When a regular Si-Si bond site in the near-interface region of SiO2 on (001)-oriented Si0.75Ge0.25 pseudomorphically strained to Si (at a depth of 1.6 Å in the Si0.75Ge0.25 from interface 1, with 1 O + 3 Si as nearest neighbors) is calculated with TASK (remark: one site in one model; one charge is only metastable; the same calculation in HSE06 missed its lab check), the energy of the +2/+1 transition level relative to the valence-band edge of Si0.75Ge0.25 is -0.76 eV, the energy of the +2/0 transition level relative to the valence-band edge of Si0.75Ge0.25 is -1.23 eV and the energy of the +1/0 transition level relative to the valence-band edge of Si0.75Ge0.25 is -1.71 eV.